We ran HSE06 hybrid DFT on Ti_{Si} in beta-silicon nitride (remark: a further charge may be stable; this method missed its lab check) and found that its highest thermodynamically stable charge state is 0.00 e.
When the band of the bend of CH bonded to two C and Ru (mixed with the C-C stretch of CH bonded to two C and Ru; umbrella of CH3 bonded to C; the highest in wavenumber of 5 such; 2 modes per cell) at the reacting site after the step O-H* + Ru(EtCp)(dmpd) → O-Ru(EtCp)* + Hdmpd (dmpd = 2,4-dimethylpentadienyl) on alpha-cristobalite SiO2 (101) surface carrying 4.9 × 10¹⁴ single silanols/cm² (1.6 nm² supercell) is calculated with GGA-PBEsol (remark: not checked against measurements; the product may have lower forms; rough, from few k-points), the total in-plane IR intensity per cell (both components added) is 2.7 km/mol.
When the ligand transfer F* + SiBr4 → Br* + SiFBr3, which hands Br to the added Al atom (originally bonded to 5 F) on α-AlF3(01-12) plus one AlF3 unit (surface unit cell of 1.92 nm²) is calculated with transition-state theory on r2SCAN+rVV10 (remark: this method missed its lab check on barriers; a higher saddle may lie on the way; a lower path may exist; the barrier may be largely the molecule's release from another site), the log10 of the rate per vacant site in s⁻¹ for barrier crossing from the gas phase, 1 Torr and 150 °C is -8.3, the log10 of the rate per vacant site in s⁻¹ for barrier crossing from the gas phase, 1 Torr and 250 °C is -6.5, the log10 of the rate per vacant site in s⁻¹ for barrier crossing from the gas phase, 1 Torr and 350 °C is -5.3, the log10 of the unimolecular rate constant in s⁻¹ at 150 °C, adsorbed state to transition state is -4.2, the log10 of the unimolecular rate constant in s⁻¹ at 250 °C, adsorbed state to transition state is -0.9 and the log10 of the unimolecular rate constant in s⁻¹ at 350 °C, adsorbed state to transition state is 1.3.
We ran r2SCAN meta-GGA on an Ga3≡N• dangling bond near the Al2SiO5/GaN(0001) interface (1.1 Å into the GaN from interface 2, the N face, (000-1), of GaN against Al2SiO5, total charge +1, reaction: among the atoms of N-H + H on an anion, a step that breaks N-H, Al-O, O-H, O-Al, Al-O and Al-O and forms N-H, Al-O, O-Al, Al-O, O-Al and O-H) (remark: one path at one site in one model; a more direct path may be much lower; an end point may not be fully relaxed; more than one step, with one saddle converged; the path dips below its start; only H's modes are counted; not checked against measurements) and found that its zero-point energy of the transition state minus that of the reactant state, with hydrogen is -0.157 eV, its ΔZPE of the forward barrier for D is -0.111 eV, its ΔZPE‡_rev (H) is -0.160 eV, its zero-point contribution to the barrier of the back reaction with deuterium is -0.114 eV, its ZPE correction to the reaction energy (H) is 0.003 eV and its zero-point energy contribution to ΔE of reaction, with deuterium is 0.002 eV.
We ran ωB97X-D3(BJ) on gaseous TeH(SMe)⁺ (doublet, cation of: hydrido(methanethiolato)tellurium) and found that its Hirshfeld charge q(Te) is 0.56 e, its q_Hirshfeld(terminal H on central Te) is 0.08 e, its Hirshfeld charge on the methanethiolato ligand is 0.37 e, its Hirshfeld atomic spin population of tellurium is 0.59, its Hirshfeld Nα − Nβ for the terminal H on the central Te is 0.01 and its Hirshfeld spin population on the methanethiolato ligand is 0.40.
We ran PBE0-D3(BJ)//ωB97X-D3(BJ) on gaseous BH3(PH3) (name: trihydrido(phosphine)boron) (remark: not checked against measurements) and found that its vertical ionization energy is 10.98 eV and its adiabatic ionisation potential (AIP) is 9.36 eV.
When As diffusion along the Σ9 (221)[1-10] STGB in fcc Cu is calculated with RPBE (remark: the same calculation in r2SCAN missed its lab check), the substitutional arsenic energy relative to the most stable arsenic state there is 0.00 eV, the energy of the As–vacancy complex on Cu sites above the most stable As configuration there is 0.40 eV and the relative stability of the As interstitial/interstitialcy (energy above the lowest-energy As state there) is 0.83 eV.
When the gas-phase dissociative ionization e⁻ + TaCl3(OH) → TaCl2(OH)⁺ + Cl + 2 e⁻ is calculated with r2SCAN-D4//ωB97X-D3(BJ) (remark: not checked against measurements), the 0 K thermochemical threshold energy is 11.47 eV.
We ran HSE06 ΔSCF on r2SCAN geometries on H_{i}-H_{i} in zincblende SiGe (an ordered alloy, charge 0, atom: Si with 4 Ge at 2.39 to 2.43 Å, 2.2 Å from the defect) (remark: such values missed their lab check; one k-point can split like atoms by about 0.3 eV; the frozen core may make Si's shifts 10 to 20% too large) and found that its ΔEB(Si 2p) relative to the perfect crystal is 0.04 eV.
When PtBi2 (platinum dibismuthide) in Pbca, no. 61 (r2SCAN-optimized geometry with lattice parameters a < b < c) is calculated with LAK (remark: without dispersion, so weakly bound layers or chains may lie too far apart), the ρ₀λ product along a (constant mean free path approximation) is 47.3 ×10⁻¹⁶ Ω m², the ρλ along the b axis at constant λ is 43.9 ×10⁻¹⁶ Ω m², the ρλ along the c axis at constant λ is 41.9 ×10⁻¹⁶ Ω m² and the ρ0λ from the directionally averaged conductivity in the constant-mean-free-path approximation is 44.3 ×10⁻¹⁶ Ω m².
We ran rev-vdW-DF2 on I atom adsorbed on the Co(0001) surface and found that its shortest I–Co bond length between adsorbate and surface is 2.62 Å.
We ran r2SCAN+rVV10 on rescaled rev-vdW-DF2 geometries on substitutional Ta at a site 3.8 Å below the Ir(100) surface (remark: the same calculation in rev-vdW-DF2 missed its lab check on pure metals; the real surface reconstructs, unlike this one) and found that its energy to replace one iridium atom with tantalum using the elemental solids as reservoirs is -2.05 eV.